DFT results

monoclinic TiMo2Si2Ge4 (C2); DFT (LDA) (remark: doubtful: it includes the strain energy of another functional's geometry); ΔE_mix vs. C222 TiMo2Ge6 and C222 TiMo2Si6: 23.20 meV per atom